Calculated properties

r2SCAN with HSE06 band edges run on B-tantalum(V) oxide, silicon interstitial defect (Si_i) (remark: further charges may be stable) finished: no-phonon line energy for hole trapping by the defect in charge state +3 = 3.70 eV, lattice reorganization energy λ (h⁺ capture, initial q = +3) = 0.97 eV, average phonon energy ⟨ħω⟩ for hole trapping at a defect of charge +3 = 79 meV, HR factor S, lower limit (h⁺ capture, charge state +3) = 12.2, classical NMP hole-capture barrier (initial charge state +3) = 1.93 eV, PL band maximum ħω_max for radiative capture of a VBM hole in charge state +3 = 2.73 eV
r2SCAN+rVV10 with HSE06 band edges run on RbGe3As3 (Pnma), Te on As's site, site 4c at 0.12 0.25 0.42 (remark: further charges may be stable) finished: no-phonon line energy for hole trapping by the defect in charge state -1 = 0.79 eV, lattice reorganization energy λ (h⁺ capture, initial q = -1) = 0.41 eV, average phonon energy ⟨ħω⟩ for hole trapping at a defect of charge -1 = 11 meV, HR factor S, lower limit (h⁺ capture, charge state -1) = 37.5, classical NMP hole-capture barrier (initial charge state -1) = 0.09 eV, PL band maximum ħω_max for radiative capture of a VBM hole in charge state -1 = 0.38 eV
HSE06 run on columbite magnesium niobate, fluorine substituting for oxygen (FO), on the 8d position, fractional coordinates 0.08, 0.12, 0.59 finished: no-phonon line energy for hole trapping by the defect in charge state 0 = 3.86 eV, lattice reorganization energy λ (h⁺ capture, initial q = 0) = 1.06 eV, average phonon energy ⟨ħω⟩ for hole trapping at a defect of charge 0 = 82 meV, HR factor S, lower limit (h⁺ capture, charge state 0) = 12.8, classical NMP hole-capture barrier (initial charge state 0) = 1.86 eV, PL band maximum ħω_max for radiative capture of a VBM hole in charge state 0 = 2.80 eV
r2SCAN with HSE06 band edges run on magnesium thioaluminate (Pnma, No. 62), antisite sulfur on the aluminum sublattice (SAl), 4c site (0.41, 0.25, 0.91) finished: zero-phonon transition energy for electron capture by the q = 0 defect = 1.99 eV, reorganization energy for electron capture by the q = 0 defect = 0.56 eV, mean energy of the phonons coupled to electron capture by a center of charge 0 = 38 meV, lower limit on the Huang–Rhys factor for electron capture by a center of charge 0 = 14.7, classical CC-diagram barrier to nonradiative electron trapping by a defect of charge 0 = 0.91 eV, emission peak energy for radiative electron capture in charge state 0 = 1.43 eV
r2SCAN+rVV10 with HSE06 band edges run on GaAgSiSe4 (I-4, No. 82), europium substituting for silver (EuAg) finished: no-phonon line energy for hole trapping by the defect in charge state -1 = 1.81 eV, lattice reorganization energy λ (h⁺ capture, initial q = -1) = 0.59 eV, average phonon energy ⟨ħω⟩ for hole trapping at a defect of charge -1 = 18 meV, HR factor S, lower limit (h⁺ capture, charge state -1) = 32.4, classical NMP hole-capture barrier (initial charge state -1) = 0.63 eV, PL band maximum ħω_max for radiative capture of a VBM hole in charge state -1 = 1.22 eV
r2SCAN+rVV10 with HSE06 band edges run on Rb2OHBr (P21/m, No. 11), antisite bromine on the oxygen sublattice (BrO) finished: no-phonon line energy for hole trapping by the defect in charge state 0 = 3.25 eV, lattice reorganization energy λ (h⁺ capture, initial q = 0) = 3.06 eV
HSE06 run on alpha-silicon nitride (P31c, No. 159), nitrogen monovacancy (VN), on the 2a site, fractional coordinates 0, 0, 0.29 finished: no-phonon line energy for hole trapping by the defect in charge state -1 = 3.13 eV, lattice reorganization energy λ (h⁺ capture, initial q = -1) = 1.01 eV, average phonon energy ⟨ħω⟩ for hole trapping at a defect of charge -1 = 79 meV, HR factor S, lower limit (h⁺ capture, charge state -1) = 12.8, classical NMP hole-capture barrier (initial charge state -1) = 1.13 eV, PL band maximum ħω_max for radiative capture of a VBM hole in charge state -1 = 2.13 eV
r2SCAN with HSE06 band edges run on Ti4Ag2O9 (C2/m, No. 12), hydrogen interstitial defect (H_i) finished: no-phonon line energy for hole trapping by the defect in charge state 0 = 2.54 eV, lattice reorganization energy λ (h⁺ capture, initial q = 0) = 0.62 eV, average phonon energy ⟨ħω⟩ for hole trapping at a defect of charge 0 = 91 meV, HR factor S, lower limit (h⁺ capture, charge state 0) = 6.8, classical NMP hole-capture barrier (initial charge state 0) = 1.49 eV, PL band maximum ħω_max for radiative capture of a VBM hole in charge state 0 = 1.92 eV